According to r2SCAN with spin-orbit coupling, BeMgTe₂ (I4̄2d) has a Δ_SO (r2SCAN+SOC) of 0.872 eV, a VB-edge spin splitting Δ_v from r2SCAN of 0.000 meV, a r2SCAN k-linear spin-splitting coefficient at the VBM of 0.00 eV Å, a r2SCAN Rashba fraction of the VBM spin texture of 0.00 % and a r2SCAN spin splitting at the conduction band minimum of 0.000 meV.
According to r2SCAN with spin-orbit coupling, ZnCdSi₂P₄ (I4̄) has a Δ_SO (r2SCAN+SOC) of 0.067 eV, a VB-edge spin splitting Δ_v from r2SCAN of 0.000 meV, a r2SCAN k-linear spin-splitting coefficient at the VBM of 0.07 eV Å, a r2SCAN Rashba fraction of the VBM spin texture of 0.00 % and a uniaxial share of the spin texture around the valence band maximum, calculated with r2SCAN of 50 %.
At the r2SCAN with spin-orbit coupling level, BiAl₂Sb (I4̄2d) shows a Δ_SO (r2SCAN+SOC) of 1.405 eV, a VB-edge spin splitting Δ_v from r2SCAN of 0.000 meV, a r2SCAN k-linear spin-splitting coefficient at the VBM of 0.03 eV Å, a r2SCAN Rashba fraction of the VBM spin texture of 0.00 % and a r2SCAN spin splitting at the conduction band minimum of 0.000 meV.
At the r2SCAN with spin-orbit coupling level, zinc telluride shows a Δ_SO (r2SCAN+SOC) of 0.870 eV, a VB-edge spin splitting Δ_v from r2SCAN of 0.000 meV, a r2SCAN spin splitting at the conduction band minimum of 0.000 meV, a r²SCAN linear spin-splitting constant α_CBM of 0.00 eV Å and a Rashba contribution to the spin texture at the conduction band edge (r2SCAN) of 0.00 %.
According to r2SCAN with spin-orbit coupling, Be₃ZnTe₄ (P4̄3m) has a Δ_SO (r2SCAN+SOC) of 0.897 eV, a VB-edge spin splitting Δ_v from r2SCAN of 0.000 meV, a r2SCAN spin splitting at the conduction band minimum of 0.000 meV, a r²SCAN linear spin-splitting constant α_CBM of 0.00 eV Å and a Rashba contribution to the spin texture at the conduction band edge (r2SCAN) of 0.00 %.
According to r2SCAN with spin-orbit coupling, GaInZnTe₄ (I4̄) has a Δ_SO (r2SCAN+SOC) of 0.833 eV, a VB-edge spin splitting Δ_v from r2SCAN of 0.000 meV, a r2SCAN k-linear spin-splitting coefficient at the VBM of 0.20 eV Å, a r2SCAN Rashba fraction of the VBM spin texture of 0.00 % and a r2SCAN spin splitting at the conduction band minimum of 0.000 meV.
At the r2SCAN with spin-orbit coupling level, Sn₂Mg₂Sb₃P (C2) shows a Δ_SO (r2SCAN+SOC) of 0.519 eV, a VB-edge spin splitting Δ_v from r2SCAN of 12 meV, a r2SCAN k-linear spin-splitting coefficient at the VBM of 0.61 eV Å, a r2SCAN Rashba fraction of the VBM spin texture of 62 % and a uniaxial share of the spin texture around the valence band maximum, calculated with r2SCAN of 92 %.